Computed values

r2SCAN + T-matrix and Boltzmann transport run on bixbyite indium sesquioxide, substitutional Ca on the In site (Ca_In), C2-symmetric In site, charge -1, no free-carrier scattering, 1e20 defects/cm³ (remark: this method missed its lab check on dopants that give free carriers) finished: lattice thermal conductivity at 300 K (with only the defect's mass change) = 13.0 W/(m K)
HSE06 on r2SCAN geometries run on a-InGaZnO4 obtained at a quenching rate of 270 K ps⁻¹, O atom (bonded to 3 In and 1 Ga; 3.66 Å from the defect) at interstitial H (charge -1; as H on metal; nearest metals Ga at 1.6 Å, Ga at 2.3 Å, In at 2.5 Å, Ga at 3.0 Å and Ga at 3.2 Å) (remark: such values missed their lab check; a learned potential made the glass; usually not the lowest form at this charge) finished: quadrupole coupling C_Q of ¹⁷O = -3.34 MHz
r2SCAN+rVV10 run on α-cristobalite SiO2(101) with 4.9 single silanols per nm², reaction O-Mo(NMe2)3* + H2O → O-Mo(NMe2)2(OH)* + HNMe2 (co-reactant's ligand exchange; following O-H* + Mo(NMe2)4 → O-Mo(NMe2)3* + HNMe2; the grafted Mo is bonded to one O of the surface), 1.63 nm² cell (remark: not checked against measurements) finished: adsorption energy before reaction (negative if bound) = -0.67 eV, reaction energy (from the separated reactants to the separated products) = 0.10 eV
B2GP-PLYP-D3(BJ)//ωB97X-D3(BJ) run on gas-phase dissociation PMe2(NEt2) → PMe(NEt2) + CH3 (remark: not checked against measurements) finished: bond dissociation energy at 0 K = 2.84 eV
r2SCAN with a full core hole run on amorphous In-Ga-Zn oxide (In:Ga:Zn = 1:1:2), O atom (neighbours Ga at 1.84 Å (which has 4 O), Zn at 2.01 Å (3 O), Zn at 2.10 Å (4 O), In at 2.21 Å (6 O); 3.74 Å from the defect) at an O vacancy (charge +2; the missing O was bonded to 3 In and 1 Zn; nearest metals In at 2.1 Å, In at 2.2 Å, Zn at 2.4 Å, In at 2.8 Å and Zn at 3.5 Å), 1 eV broadening, energy scale calibrated to ZnO's measured peak (remark: not checked against measurements; a learned potential made the glass; includes a lasting rearrangement of the glass) finished: peak cross-section of the O K-edge absorption (1st of 4 peaks) = 1.02 Mb, peak cross-section of the O K-edge absorption (2nd of 4 peaks) = 0.87 Mb, peak cross-section of the O K-edge absorption (3rd of 4 peaks) = 0.38 Mb, peak cross-section of the O K-edge absorption (4th of 4 peaks) = 0.33 Mb
rev-vdW-DF2 run on Al-terminated Al3Ta(110) slab with W substituted at one Al site 1.1 Å below the surface (remark: this method missed its lab check on pure metals) finished: substitution energy (W taken from solid W, Al returned to solid Al) = 1.37 eV, segregation energy (from the like site 4.0 Å deep, negative if this site is favored) = -0.23 eV
PBEsol ΔSCF on r2SCAN+rVV10 geometries run on Ru(0001) slab with an ordered (2×2) overlayer of O adatoms in threefold hcp positions (¼ monolayer), O atom (bonded to C, and to 2 Ru of the surface) of intact adsorbed butanal, coverage 0.99 per nm² (remark: not checked against measurements) finished: core-level O 1s binding-energy shift (relative to O bonded to C in gaseous butanal, after adding the adsorbate-free surface's work function) = -2.16 eV
HSE06 on r2SCAN geometries run on amorphous phase of In-Ga-Zn-O with 3:1:1 cation stoichiometry, Ga atom (bonded to 5 O; 3.82 Å from the defect) at an O vacancy holding two H (charge 0; as two H on metals; the missing O was bonded to 3 In; nearest metals In at 2.0 Å, In at 2.2 Å, In at 2.5 Å, Zn at 2.6 Å and In at 3.6 Å) (remark: such values missed their lab check; a learned potential made the glass) finished: quadrupole coupling C_Q of ⁷¹Ga = 18.0 MHz
ωB97M-V/SMD//B3LYP-D4 run on the second transition state in the aqueous cleavage of the Ti-N bond of Ti(NH2)3-NHTi(NH2)3 (a cluster model of a nitrogen-rich nitride of Ti) by HF, 3 further explicit waters, etchant at 1 mol/L, a path on which the metal first binds the new group; at this point: Ti-N breaks finished: Ti-N Wiberg bond order (bond to the leaving group) = 0.04, intrinsic atomic orbital charge on the central Ti = 1.32 e, intrinsic atomic orbital charge on the leaving N = -0.94 e
LC-ωPBE-D3(BJ)/SMD//B3LYP-D4 with no outer waters and a literature proton hydration energy run on aqueous half-reaction [Mn(NH3)4(H2O)2]³⁺ + e⁻ ⇌ [Mn(NH3)4(H2O)2]²⁺ (remark: the same calculation in ωB97M-V/SMD missed its lab check; the method's mean absolute error on like measurements is 0.44 V) finished: standard reduction potential vs SHE = 1.04 V
RPBE run on Al on the Ni sublattice at the Σ5 (310)[001] symmetric tilt GB of NiSi2 with the fluorite structure, one solute atom per 0.92 nm² (remark: not checked against measurements) finished: segregation energy from a substitutional site in bulk NiSi2 (negative if bound) (most stable site) = -1.77 eV
PBEsol ΔSCF on r2SCAN+rVV10 geometries run on bare Si(100), with buckled dimers (p(2×2)), C atom (bonded to 3 H and C; one of 2 alike) of intact adsorbed acetylacetone (enol), coverage 0.85 per nm² (remark: not checked against measurements; at best metastable, as a reacted form is lower) finished: core-level C 1s binding-energy shift (relative to C bonded to 3 H and C in gaseous Hacac, 1.49 Å from its heavy neighbour) = -1.53 eV
rev-vdW-DF2 run on loss of one O atom from adsorbed HCO to the surface, forming CH* and O*, on Al-terminated Al3Ti(110) (remark: not checked against measurements) finished: reaction energy (each species adsorbed separately) = -2.01 eV
PBE0-D3(BJ)//ωB97X-D3(BJ) run on production of SiH3⁻ plus B(SiH3)2 by dissociative attachment of a free electron to vapor-phase B(SiH3)3 (remark: not checked against measurements) finished: thermochemical threshold energy at 0 K = 2.09 eV
ωB97M-V//ωB97X-D3(BJ) run on the gas-phase dissociation SiCl2(OMe)⁺ → SiCl2 + OCH3⁺ (rearranged) (remark: not checked against measurements) finished: dissociation energy at 0 K = 2.87 eV
HSE06 run on cubic gallium(III) arsenide, Ga vacancy (V_Ga), charge -1, spin 1, about C3v symmetry, nucleus: Ga with 4 As at 2.45 to 2.46 Å, 4.86 Å from the atom with the most spin, mean of 3 alike (remark: probably depends on the cell's size; the isotropic part lacks core polarization) finished: principal ⁶⁹Ga hyperfine value (smallest in size) = -6.38 MHz, principal ⁶⁹Ga hyperfine value (middle in size) = -6.63 MHz, principal ⁶⁹Ga hyperfine value (largest in size) = -6.92 MHz